Computed values

KSr2IrH8 [P-3m1]
functional: r²SCAN shifted to the HSE06 gap
n(0): 1.96
optical dielectric constant: 3.83
n(589 nm): 2.03
Δn(λ → ∞): 0.006
birefringence Δn at 589 nm: 0.012
Abbe coefficient: 19

Tl$_2$CS$_3$ [C2/c, #15]
functional: r²SCAN+rVV10 shifted to the HSE06 gap
n(0): 2.71
optical dielectric constant: 7.33
n(589 nm): 3.11
Δn(λ → ∞): 0.364
birefringence Δn at 589 nm: 0.584
direct absorption edge (α = 1 μm⁻¹): 2.42 eV

Zr$_2$ON$_2$ [P1, #1]
functional: r²SCAN shifted to the HSE06 gap
n(0): 2.57
optical dielectric constant: 6.61
n(589 nm): 2.70
Δn(λ → ∞): 0.038
birefringence Δn at 589 nm: 0.049
Abbe coefficient: 15

C$_{40}$H$_{24}$CuN$_6$O$_6$ [P$\bar{1}$, #2]
functional: r²SCAN+rVV10 shifted to the HSE06 gap
n(0): 1.89
optical dielectric constant: 3.59
n(589 nm): 1.99
Δn(λ → ∞): 0.672
birefringence Δn at 589 nm: 0.821
direct absorption edge (α = 1 μm⁻¹): 3.08 eV

Ba2Zn2As2O [P63/mmc]
functional: r²SCAN shifted to the HSE06 gap
n(0): 3.02
optical dielectric constant: 9.11
n(589 nm): 3.53
Δn(λ → ∞): 0.602
birefringence Δn at 589 nm: 0.950
direct absorption edge (α = 1 μm⁻¹): 1.24 eV

BaVF6 [C2/m]
functional: r²SCAN+U shifted to the HSE06 gap
n(0): 1.61
optical dielectric constant: 2.58
n(589 nm): 1.62
Δn(λ → ∞): 0.035
birefringence Δn at 589 nm: 0.037
Abbe coefficient: 46

Rb$_2$ScIO$_6$ [R$\bar{3}$m, #166]
functional: r²SCAN shifted to the HSE06 gap
n(0): 1.84
optical dielectric constant: 3.37
n(589 nm): 1.87
Δn(λ → ∞): 0.053
birefringence Δn at 589 nm: 0.059
Abbe coefficient: 37

Ba$_3$Ca$_3$Mo$_2$N$_8$ [P2$_1$2$_1$2$_1$, #19]
functional: r²SCAN shifted to the HSE06 gap
n(0): 2.36
optical dielectric constant: 5.56
n(589 nm): 2.49
Δn(λ → ∞): 0.016
birefringence Δn at 589 nm: 0.021
Abbe coefficient: 13

GdTbAg$_2$Te$_4$ [Cmm2, #35]
functional: r²SCAN+rVV10 shifted to the HSE06 gap
n(0): 3.08
optical dielectric constant: 9.47
n(589 nm): 3.82
Δn(λ → ∞): 0.094
birefringence Δn at 589 nm: 0.098
direct absorption edge (α = 1 μm⁻¹): 1.92 eV

K4Mo2O6S2·3H2O [C2/c]
functional: r²SCAN shifted to the HSE06 gap
n(0): 1.78
optical dielectric constant: 3.19
n(589 nm): 1.84
Δn(λ → ∞): 0.098
birefringence Δn at 589 nm: 0.126
Abbe coefficient: 20

TlBa$_2$InO$_5$ [Ima2, #46]
functional: r²SCAN shifted to the HSE06 gap
n(0): 2.13
optical dielectric constant: 4.53
n(589 nm): 2.33
Δn(λ → ∞): 0.226
birefringence Δn at 589 nm: 0.297
direct absorption edge (α = 1 μm⁻¹): 2.29 eV

Tl$_2$Ac$_2$NpS$_6$ [C2/m, #12]
functional: r²SCAN+rVV10 shifted to the HSE06 gap
n(0): 2.34
optical dielectric constant: 5.49
n(589 nm): 2.49
Δn(λ → ∞): 0.080
birefringence Δn at 589 nm: 0.102
direct absorption edge (α = 1 μm⁻¹): 2.56 eV

BaCeO$_3$ [Imma, #74]
functional: r²SCAN shifted to the HSE06 gap
n(0): 2.06
optical dielectric constant: 4.24
n(589 nm): 2.12
Δn(λ → ∞): 0.028
birefringence Δn at 589 nm: 0.030
Abbe coefficient: 25

MgSn$_3$Cl$_8$ [C222, #21]
functional: r²SCAN+rVV10 shifted to the HSE06 gap
n(0): 2.11
optical dielectric constant: 4.47
n(589 nm): 2.31
Δn(λ → ∞): 0.197
birefringence Δn at 589 nm: 0.369
direct absorption edge (α = 1 μm⁻¹): 2.45 eV

CsMnGa$_2$(PO$_4$)$_3$·2H$_2$O [C2/c, #15]
functional: r²SCAN+U shifted to the HSE06 gap
n(0): 1.62
optical dielectric constant: 2.61
n(589 nm): 1.63
Δn(λ → ∞): 0.030
birefringence Δn at 589 nm: 0.030
Abbe coefficient: 72

CaZnSi$_3$O$_8$ [P$\bar{1}$, #2]
functional: r²SCAN shifted to the HSE06 gap
n(0): 1.59
optical dielectric constant: 2.53
n(589 nm): 1.60
Δn(λ → ∞): 0.024
birefringence Δn at 589 nm: 0.025
Abbe coefficient: 71

Na4OIBr [I4mm]
functional: r²SCAN shifted to the HSE06 gap
n(0): 1.73
optical dielectric constant: 2.99
n(589 nm): 1.77
Δn(λ → ∞): 0.000
birefringence Δn at 589 nm: 0.000
Abbe coefficient: 24

Nd2MgSnO6 [P21/c]
functional: r²SCAN shifted to the HSE06 gap
n(0): 1.97
optical dielectric constant: 3.88
n(589 nm): 2.00
Δn(λ → ∞): 0.041
birefringence Δn at 589 nm: 0.044
Abbe coefficient: 45

BaSnTe2 [P21/c]
functional: r²SCAN+rVV10 shifted to the HSE06 gap
n(0): 3.09
optical dielectric constant: 9.52
n(589 nm): 4.70
Δn(λ → ∞): 0.206
birefringence Δn at 589 nm: 1.885
direct absorption edge (α = 1 μm⁻¹): 2.00 eV

BaNbSbO$_6$ [P$\bar{3}$1c, #163]
functional: r²SCAN shifted to the HSE06 gap
n(0): 1.91
optical dielectric constant: 3.64
n(589 nm): 1.95
Δn(λ → ∞): 0.084
birefringence Δn at 589 nm: 0.094
Abbe coefficient: 32

ziesite (Cu$_2$V$_2$O$_7$)
functional: r²SCAN shifted to the HSE06 gap
n(0): 2.09
optical dielectric constant: 4.36
n(589 nm): 2.17
Δn(λ → ∞): 0.242
birefringence Δn at 589 nm: 0.282
Abbe coefficient: 18
lab value: refractive index 2.055 (β, at 589 nm)

Rb$_2$HgTiS$_4$ [Fddd, #70]
functional: r²SCAN+rVV10 shifted to the HSE06 gap
n(0): 2.16
optical dielectric constant: 4.68
n(589 nm): 2.30
Δn(λ → ∞): 0.089
birefringence Δn at 589 nm: 0.082
Abbe coefficient: 10

Cs$_2$KAsO$_4$ [P2$_1$/m, #11]
functional: r²SCAN shifted to the HSE06 gap
n(0): 1.65
optical dielectric constant: 2.71
n(589 nm): 1.67
Δn(λ → ∞): 0.013
birefringence Δn at 589 nm: 0.014
Abbe coefficient: 51

monoclinic Ho$_2$O$_3$
functional: r²SCAN shifted to the HSE06 gap
n(0): 1.95
optical dielectric constant: 3.82
n(589 nm): 1.98
Δn(λ → ∞): 0.040
birefringence Δn at 589 nm: 0.043
Abbe coefficient: 48
lab value: refractive index 2.03 (B, at 589 nm); Ho2O3 (phase not stated): electronic permittivity 3.56 (optical-region permittivity, evaporated thin film, amorphous or polycrystalline)

FrAgPaSe$_3$ [Cmcm, #63]
functional: r²SCAN+rVV10 shifted to the HSE06 gap
n(0): 2.27
optical dielectric constant: 5.15
n(589 nm): 2.37
Δn(λ → ∞): 0.163
birefringence Δn at 589 nm: 0.206
direct absorption edge (α = 1 μm⁻¹): 2.72 eV

SrAlSnH [P3m1, #156]
functional: r²SCAN shifted to the HSE06 gap
n(0): 3.45
optical dielectric constant: 11.9
n(589 nm): 4.79
Δn(λ → ∞): 0.488
birefringence Δn at 589 nm: 1.252
direct absorption edge (α = 1 μm⁻¹): 1.68 eV

K$_2$TaCl$_6$ [I4/mmm, #139]
functional: r²SCAN+rVV10 shifted to the HSE06 gap
n(0): 1.83
optical dielectric constant: 3.35
n(589 nm): 1.87
Δn(λ → ∞): 0.033
birefringence Δn at 589 nm: 0.024
direct absorption edge (α = 1 μm⁻¹): 1.64 eV
lab value: K2TaCl6 (phase not stated): refractive index 1.789

Ca6GeO8 [Fm-3m]
functional: r²SCAN shifted to the HSE06 gap
n(0): 1.79
optical dielectric constant: 3.22
n(589 nm): 1.82
Abbe coefficient: 40
direct absorption edge (α = 1 μm⁻¹): 4.40 eV
calculated offset of the absorption onset above the band gap: 0.03 eV

BaAgScTe$_3$ [Cmcm, #63]
functional: r²SCAN+rVV10 shifted to the HSE06 gap
n(0): 2.97
optical dielectric constant: 8.81
n(589 nm): 3.62
Δn(λ → ∞): 0.153
birefringence Δn at 589 nm: 0.559
direct absorption edge (α = 1 μm⁻¹): 1.41 eV

K2Co3(P2O7)2·2H2O [P21/c]
functional: r²SCAN+U shifted to the HSE06 gap
n(0): 1.61
optical dielectric constant: 2.59
n(589 nm): 1.62
Δn(λ → ∞): 0.011
birefringence Δn at 589 nm: 0.011
Abbe coefficient: 68

Rb2Cr2GeSe6 [C2/m]
functional: r²SCAN+rVV10 shifted to the HSE06 gap
n(0): 2.77
optical dielectric constant: 7.69
n(589 nm): 2.81
Δn(λ → ∞): 0.441
birefringence Δn at 589 nm: 0.084
direct absorption edge (α = 1 μm⁻¹): 1.61 eV

CsBiSeS [R3m, #160]
functional: r²SCAN shifted to the HSE06 gap + SOC
n(0): 2.97
optical dielectric constant: 8.81
n(589 nm): 3.78
Δn(λ → ∞): 0.260
birefringence Δn at 589 nm: 0.734
direct absorption edge (α = 1 μm⁻¹): 1.70 eV